Within HSE06, the (110) surface of Co2ZnAl3 [P4/mmm] (6.1 Å film) is found to have a theoretical band gap of 0.00 eV.
A (11-20) slab of CrKSeTe [R3m] (5.9 Å film) was studied in PBEsol, where its ionization energy equals 3.48 eV.